Computed values

C on O's site in Ba5Ta4O15 in P-3m1 (site 3e at 0.5 0 0) was studied in r²SCAN with HSE06 band edges (remark: further charges may be stable), where its transition level above valence band (-1/-2) equals 2.63 eV and its transition level below conduction band (-1/-2) equals 1.90 eV.
Te in No. 186 was studied in r²SCAN+rVV10, where its exfoliation energy equals 21.7 meV/Å², its exfoliation energy equals 111 meV/atom and its layer ionisation energy equals 5.23 eV.
Interstitial H in ScTiSbO6 in No. 163 was studied in r²SCAN with HSE06 band edges (remark: further charges may be stable), where its emission width at 300 K (hole capture at charge 0) equals 0.64 eV.
Within HSE, C on B's site next to C on B's site in h-BN in P63/mmc is found to have a binding energy (positive if they attract) (C_B(+1) + C_B(+1) → C_B–C_B(+2)) of -1.48 eV, a binding energy (positive if they attract) (C_B(0) + C_B(+1) → C_B–C_B(+1)) of 0.07 eV, a binding energy (positive if they attract) (C_B(0) + C_B(0) → C_B–C_B(0)) of -0.09 eV and a binding energy (positive if they attract) (C_B(-1) + C_B(0) → C_B–C_B(-1)) of 0.05 eV.